First-principles data

Crystal  Symmetry  Case  Functional  Density of states within about 0.4 eV of the Fermi energy [states/eV per atom]
Y₄Cu₂ZnGa  R3̄m  neutral gallium antisite on the yttrium site (GaY) (next to 4 Cu, 1 Ga and 3 Zn), calculated in a cell of 32 atoms  r²SCAN+SOC  0.664